Calculations on W on Ga's site in zinc-blende GaP (F-43m) (charge +1, spin 1, about Td symmetry, nucleus: P with 4 Ga at 2.35 to 2.37 Å, 5.94 Å from the atom with the most spin, mean of 12 alike) with r²SCAN on HSE06 geometries (remark: the isotropic part lacks core polarization) yield an isotropic ³¹P hyperfine coupling constant of 4.75 MHz and a dipolar ³¹P hyperfine coupling T (A∥ = A_iso + 2T) of 0.92 MHz.